compound; space group; system; functional; result
CsK3Cl4; Cmmm, #65; biaxially strained by +4.5% in the (010) plane; r²SCAN; lowest ω_opt(Γ) (< 0 if imaginary) 41.82 cm-1
VAgZn2; P4/mmm; -; r²SCAN; room-temperature resistivity 20 μΩ-cm